According to r²SCAN+rVV10, CsK2TeF (P4/mmm) has a tellurium 5p occupation number per atom of 5.3, a VBM-referenced center of mass of the occupied Te 5p partial DOS of -0.59 eV, a fluorine 2p occupation number per atom of 5.8 and a VBM-referenced center of mass of the occupied F 2p partial DOS of -4.29 eV. According to r²SCAN+rVV10, SrInAlTe4 (P4/nbm) has an indium 5s occupation number per atom of 1.1, a VBM-referenced center of mass of the occupied In 5s partial DOS of -5.52 eV, an indium 5p occupation number per atom of 1.7, an aluminum 3p occupation number per atom of 1.9, a tellurium 5s occupation number per atom of 1.7 and a VBM-referenced center of mass of the occupied Te 5s partial DOS of -10.36 eV. At the r²SCAN+rVV10 level, RbKZn2Sb2 (P-3m1) shows a rubidium 4p occupation number per atom of 6.0, a VBM-referenced center of mass of the occupied Rb 4p partial DOS of -11.93 eV, a potassium 3p occupation number per atom of 6.0, a VBM-referenced center of mass of the occupied K 3p partial DOS of -14.55 eV, a zinc 3d occupation number per atom of 10 and a VBM-referenced center of mass of the occupied Zn 3d partial DOS of -7.30 eV. According to DFT-r2SCAN, Ca3Pd4Si2 (C2/m) has a palladium 4d occupation number per atom of 9.4, a centroid of the occupied Pd 4d PDOS (EF = 0) of -3.51 eV, a silicon 3p occupation number per atom of 3.3 and a centroid of the occupied Si 3p PDOS (EF = 0) of -3.15 eV. At the DFT-r2SCAN level, Sr2MgPt7P3 (I-4m2) shows a platinum 5d occupation number per atom of 9.0, a centroid of the occupied Pt 5d PDOS (EF = 0) of -3.56 eV, a phosphorus 3p occupation number per atom of 3.8 and a centroid of the occupied P 3p PDOS (EF = 0) of -4.64 eV. According to r²SCAN+rVV10, Ba8As5At (I-4) has a barium 5p occupation number per atom of 6.0, a VBM-referenced center of mass of the occupied Ba 5p partial DOS of -13.23 eV, an arsenic 4s occupation number per atom of 1.8, a VBM-referenced center of mass of the occupied As 4s partial DOS of -8.75 eV, an arsenic 4p occupation number per atom of 5.0 and a VBM-referenced center of mass of the occupied As 4p partial DOS of -0.80 eV. According to DFT-r2SCAN, ScZrIn3 (P21/c) has an indium 5p occupation number per atom of 2.2 and a centroid of the occupied In 5p PDOS (EF = 0) of -2.76 eV. According to DFT-r2SCAN, Fr2PbF4 (I4/mmm) has a lead 6s occupation number per atom of 1.9, a VBM-referenced center of mass of the occupied Pb 6s partial DOS of -5.40 eV, a lead 6p occupation number per atom of 0.7, a VBM-referenced center of mass of the occupied Pb 6p partial DOS of -4.40 eV, a fluorine 2p occupation number per atom of 5.7 and a VBM-referenced center of mass of the occupied F 2p partial DOS of -3.23 eV. At the DFT-r2SCAN level, Hf3Ni5 (Cmcm) shows a hafnium 5d occupation number per atom of 3.1, a centroid of the occupied Hf 5d PDOS (EF = 0) of -2.75 eV, a nickel 3d occupation number per atom of 8.8 and a centroid of the occupied Ni 3d PDOS (EF = 0) of -2.36 eV. At the r²SCAN+rVV10 level, K3Sc2InTe6 (C2/m) shows a potassium 3p occupation number per atom of 6.0, a VBM-referenced center of mass of the occupied K 3p partial DOS of -14.03 eV, a scandium 3d occupation number per atom of 1.6, a VBM-referenced center of mass of the occupied Sc 3d partial DOS of -1.89 eV, an indium 5s occupation number per atom of 1.1 and a VBM-referenced center of mass of the occupied In 5s partial DOS of -5.67 eV. According to r²SCAN+rVV10, RbAgZn2Cl6 (C2/c) has a rubidium 4p occupation number per atom of 6.0, a VBM-referenced center of mass of the occupied Rb 4p partial DOS of -9.21 eV, a silver 4d occupation number per atom of 9.9, a VBM-referenced center of mass of the occupied Ag 4d partial DOS of -1.66 eV, a zinc 3d occupation number per atom of 10 and a VBM-referenced center of mass of the occupied Zn 3d partial DOS of -5.77 eV. At the r²SCAN+rVV10 level, GaSnON (Pca21) shows a gallium 4s occupation number per atom of 0.7, a VBM-referenced center of mass of the occupied Ga 4s partial DOS of -7.74 eV, a gallium 4p occupation number per atom of 0.9, a VBM-referenced center of mass of the occupied Ga 4p partial DOS of -4.28 eV, a tin 5s occupation number per atom of 1.5 and a VBM-referenced center of mass of the occupied Sn 5s partial DOS of -4.77 eV.